crystal; case; functional; remark; thermochemical threshold energy at 0 K [eV]
gas-phase dissociative electron attachment e⁻ + IrCp(thf) → Ir(thf)⁻ (as loosely held pieces) + Cp; thf: tetrahydrofuran; r2SCAN-D4//ωB97X-D3(BJ); "not checked against measurements; a ground state's spin is unsure"; 2.26